First-principles data

trigonal BaAlSiH (space group P3m1) by r²SCAN → stiffness matrix element C11 132 GPa, stiffness matrix element C12 30.5 GPa, stiffness matrix element C13 24.4 GPa, stiffness matrix element C33 74.2 GPa, stiffness matrix element C44 42.4 GPa, stiffness matrix element C14 -16.1 GPa
monoclinic TaNiRu (space group Cm) by r²SCAN → stiffness matrix element C44 113 GPa, stiffness matrix element C55 76.3 GPa, stiffness matrix element C66 114 GPa, stiffness matrix element C15 45.5 GPa, stiffness matrix element C25 -29.4 GPa, stiffness matrix element C35 -36.4 GPa
Na9U3Si4O20F2 (space group P2/m) by r²SCAN+U → stiffness matrix element C11 144 GPa, stiffness matrix element C12 70.1 GPa, stiffness matrix element C13 26.3 GPa, stiffness matrix element C22 151 GPa, stiffness matrix element C23 29.3 GPa, stiffness matrix element C33 111 GPa
monoclinic Ti4CN (space group P2_1/c) by r²SCAN → stiffness matrix element C46 -10.8 GPa